Simulation summary

We ran DFT-r2SCAN on HfMnSi [Pnma, no. 62] and found that its G is 105 GPa and its Young's modulus is 251 GPa. We ran DFT-HSE06 on TlBa$_{2}$NbO$_{6}$ [Amm2, no. 38] and found that its atomic volume is 15.4 Å3/atom. We ran DD-r2SCANH with spin-orbit coupling on GeSe$_{2}$ [Fdd2, no. 43] and found that its E$_{g}$^dir − E$_{g}$ (DD-r2SCANH) is 0.01 eV. When SrN [Immm] is calculated with DFT-r2SCAN, the theoretical density is 4.67 g/cm³, the formation energy with respect to competing phases is 155 meV/atom and the cohesive energy is 3.82 eV per atom. We ran r2SCAN+rVV10 on In$_{2}$SnTe$_{4}$ [I422, no. 97] and found that its atomic volume is 33.4 Å3/atom. We ran DFT-r2SCAN on K2Ti2O5 [C2/m] and found that its theoretical density is 3.01 g/cm³, its formation energy with respect to competing phases is 0 meV/atom and its cohesive energy is 5.72 eV per atom. When CaMnO$_{2}$ [Pmmn, no. 59] is calculated with r2SCAN+U, the formation energy with respect to competing phases is 19 meV/atom. We ran DFT-PBE on OsBe$_{2}$ [Fd$\bar{3}$m, no. 227] and found that its calculated band-gap energy is 0.00 eV. In experiments on OsBe2 (P63/mmc), the band gap is 0 eV (a metal, no gap).